{"formula": "Pd-In-Sn compound Pd₂InSn", "sg": "Fm3̄m", "case": "(331) slab", "xc": "r2SCAN meta-GGA", "work function [eV]": 4.54}
{"formula": "BaCu4Al4", "sg": "I4/mmm", "case": "(100) surface", "xc": "r2SCAN meta-GGA", "work function [eV]": 3.57}
{"formula": "Nb-Mo compound Nb₃Mo₄", "sg": "R3̄m", "case": "(101̄4) slab", "xc": "r2SCAN meta-GGA", "work function [eV]": 4.15}
{"formula": "Cs-Au-Ga compound CsAu₄Ga₄", "sg": "I4/m", "case": "(130) slab", "xc": "r2SCAN meta-GGA", "work function [eV]": 3.54}